DFT results

Calculations on Hf3ZrO8 in P-1 (P-1 configuration, 46% heteroatomic pairs) with r²SCAN (remark: doubtful: it includes the strain energy of another functional's geometry) yield an energy relative to the P1 order with 50% unlike pairs of 0.054 meV/atom.